Simulation summary

Pd-Pt-Ni compound Pd₃Pt₂Ni₃ (No. 160) by EAM (force field) → elastic stiffness coefficient c44 49.88 GPa, ν_H 0.365, longitudinal sound velocity v_l (polycrystalline) 4.411 km s⁻¹, polycrystalline shear wave velocity 2.036 km s⁻¹, Debye temperature from elastic constants 287.6 K